Simulation summary

Ag<sub>3</sub>NbS<sub>3</sub>Se (R3m)
functional: PET-OMat-S (machine-learned potential)
shear modulus (Hill average): 11.98 GPa
Young's modulus (Hill average): 30.76 GPa
elastic constant C11: 39.06 GPa
elastic constant C12: 14.52 GPa
elastic constant C13: 18.22 GPa
elastic constant C33: 33.58 GPa